Computed values

r²SCAN predicts that C$_{2}$PbTaTi$_{2}$(0001) surface (P6$_{3}$/mmc) has a surface energy of 1.17 J/m². r²SCAN+U gives Ba$_{3}$HgMn$_{2}$O$_{24}$S$_{6}$(11$\bar{2}$2) surface (P312) a surface energy of 0.43 J/m². r²SCAN predicts that wurtsalt N$_{2}$ZnZr(01$\bar{1}$2) surface has a surface energy of 1.42 J/m². r²SCAN predicts that the (101) surface of ZrSb2 (Pnma) has a surface energy of 0.83 J/m². r²SCAN gives N$_{2}$NiW(10$\bar{1}$3) surface (P6$_{3}$/mmc) a surface energy of 2.42 J/m². r²SCAN gives K$_{2}$Na$_{13}$(221) surface (P4$_{2}$/mnm) a surface energy of 0.20 J/m². r²SCAN gives Se$_{5}$Si$_{2}$Tl$_{2}$(221) surface (Cmcm) (remark: perhaps lowered by a distortion) a surface energy of 0.14 J/m². r²SCAN gives double perovskite Ca$_{2}$InO$_{6}$Ta(100) surface a surface energy of 1.35 J/m². r²SCAN predicts that the (001) surface of BiAlO3 (Pcca) has a surface energy of 0.71 J/m². r²SCAN gives HfO$_{3}$Zn(01$\bar{1}$5) surface (R$\bar{3}$c) a surface energy of 1.41 J/m². r²SCAN+rVV10 gives ClF$_{5}$Te(001) surface (P1) a surface energy of 0.11 J/m². r²SCAN gives ClK$_{2}$NbO$_{3}$(101) surface (I4mm) a surface energy of 0.53 J/m². r²SCAN gives O$_{7}$Re$_{2}$(101) surface (P2$_{1}$/m) a surface energy of 0.06 J/m². r²SCAN+rVV10 gives alpha-AgS$_{2}$Sb(102) surface (C2/c) a surface energy of 0.43 J/m². r²SCAN+rVV10 gives As$_{4}$Li$_{7}$V(11$\bar{1}$) surface (C2/c) a surface energy of 0.75 J/m². LDA gives Be$_{2}$SiTa$_{3}$(010) surface (Cmcm) a surface energy of 3.75 J/m². r²SCAN+rVV10 predicts that SSeTa(001) surface (C2) has a surface energy of 0.15 J/m². r²SCAN+rVV10 predicts that Au$_{2}$Cu$_{3}$(103) surface (I4/mmm) has a surface energy of 1.63 J/m². When Cu0.6Au0.4 (alloy) is measured, the mean surface energy is 0.93 J/m² (1123 K). r²SCAN gives IrO$_{6}$Sr$_{3}$(111) surface (P2$_{1}$/c) a surface energy of 1.09 J/m². r²SCAN+rVV10 predicts that the (001) surface of CaMgCd2S4 (Pc) has a surface energy of 0.60 J/m². r²SCAN gives the (110) surface of PtCuBe2 (P21) a surface energy of 1.67 J/m². r²SCAN predicts that the (0001) surface of Cd3(BO3)2 (R-3c) has a surface energy of 0.48 J/m². r²SCAN gives HfN$_{3}$Ti$_{2}$(10$\bar{1}$2) surface (P6$_{3}$/mmc) a surface energy of 2.22 J/m². r²SCAN gives the (100) surface of Cu3Mn2TaO6 (C2/m) a surface energy of 0.69 J/m². r²SCAN+U+rVV10 predicts that Cu$_{9}$O$_{10}$(100) surface (C2/m) has a surface energy of 0.40 J/m². r²SCAN gives HfZr$_{2}$(10$\bar{1}$1) surface (P6/mmm) a surface energy of 1.95 J/m². r²SCAN gives Ru$_{4}$Sc$_{3}$Tc$_{4}$Ti$_{4}$W(111) surface (Fm$\bar{3}$m) a surface energy of 2.47 J/m². r²SCAN+rVV10 predicts that the (0001) surface of In6W4Se17 (P3) has a surface energy of 0.14 J/m². r²SCAN gives a (210)-oriented surface of blossite (Cu$_{2}$O$_{7}$V$_{2}$) (remark: may be polar) a surface energy of 0.59 J/m². r²SCAN gives AgS$_{2}$Y(101) surface (Pnma) (remark: perhaps lowered by a distortion) a surface energy of 0.57 J/m². r²SCAN+rVV10 gives GeNa$_{2}$Se$_{3}$(100) surface (Cmc2$_{1}$) a surface energy of 0.25 J/m². LDA gives the (21-31) surface of Zr2W3Re (R-3m) a surface energy of 3.37 J/m².